First-principles data

Crystal; Space group; Method; Result
FeF6; C2/c; r2SCAN+U+rVV10; "computed dE_g^dir/d ln V 0.97 eV; slope of ln(magnetic moment) vs. ln(volume) 0.01; hydrostatic bulk modulus 6.7 GPa"
PbSiF6; R-3m, rhombohedral; DFT-r2SCAN; "computed dE_g^dir/d ln V -2.57 eV; hydrostatic bulk modulus 72.9 GPa"